Simulation summary

the transition state in the aqueous cleavage of the Ga-O bond of GaCl2(H2O)-OGa(OH)2(H2O) (a cluster model of Ga2O3) by OH⁻, 3 further explicit waters, etchant at 1 mol/L, hydrolysis; at this point: Ga-O breaks; B3LYP-D4/C-PCM; Ga-O distance (bond to the leaving group) 2.555 Å; magnitude of the imaginary frequency 74 cm-1